Computed values

Nb<sub>6</sub>LiN<sub>3</sub>S<sub>6</sub> (space group P-31m) by r2SCAN meta-GGA → heat of formation -1.26 eV/atom
HgSrTe<sub>2</sub> (space group Pnnm) by r2SCAN meta-GGA → heat of formation -1.08 eV/atom